Simulation summary

Sb<sub>2</sub>Se<sub>2</sub>S in Pnma, carriers: electrons
functional: hybrid DFT (HSE06)
minimum same-k energy spacing from the lowest conduction band to the next near the conduction band minimum in HSE06: 0.13 eV
HSE06 minimum same-k energy spacing from the lowest conduction band to the next near the conduction band minimum (up to 5 eV): 0.13 eV

CaCdO2 in P4/mmm, carriers: electrons
functional: hybrid DFT (HSE06)
remark: or more
minimum same-k energy spacing from the lowest conduction band to the next near the conduction band minimum in HSE06: 3 eV

BiInO<sub>4</sub> in P2/c, carriers: electrons
functional: hybrid DFT (HSE06)
remark: or more
minimum same-k energy spacing from the lowest conduction band to the next near the conduction band minimum in HSE06: 3 eV

Ba<sub>2</sub>PrAlSe<sub>5</sub> in Cmc2<sub>1</sub>, carriers: both
functional: hybrid DFT (HSE06)
remark: without spin-orbit coupling
minimum same-k energy spacing from the lowest conduction band to the next near the conduction band minimum in HSE06: 0.16 eV
HSE06 minimum same-k energy spacing from the lowest conduction band to the next near the conduction band minimum (up to 5 eV): 0.16 eV
HSE06 hole effective mass along the lightest direction: 0.31 m0
HSE06 hole effective mass along the heaviest direction: 2.36 m0
HSE06 density-of-states hole mass m<sub>dh</sub>: 1.03 m0
assured hole density-of-states effective mass (HSE06): 1.03 m0

Zn<sub>3</sub>SbI<sub>3</sub> in Pm, carriers: both
functional: hybrid DFT (HSE06)
minimum same-k energy spacing from the lowest conduction band to the next near the conduction band minimum in HSE06: 0.21 eV
HSE06 minimum same-k energy spacing from the lowest conduction band to the next near the conduction band minimum (up to 5 eV): 0.21 eV
HSE06 hole effective mass along the lightest direction: 0.13 m0
HSE06 hole effective mass along the heaviest direction: 1.75 m0
HSE06 density-of-states hole mass m<sub>dh</sub>: 0.56 m0
assured hole density-of-states effective mass (HSE06): 0.56 m0